HISS gives an O vacancy with added F near the interface of amorphous ZrO2 on amorphous Al2O3 (5.2 Å into the amorphous Al2O3 from interface 1) (remark: one site in one model; shallow levels aren't counted; a nearby site is lower; a lower state of another sort isn't counted) a stable charge with the Fermi level at the VBM of amorphous ZrO2 of 3 e and a stable charge with the Fermi level at the CBM of amorphous ZrO2 of 1 e.